Crystal  Space group  Functional  E_f [eV atom⁻¹]
BeCu2SiSe4  No. 121  SCAN  -0.45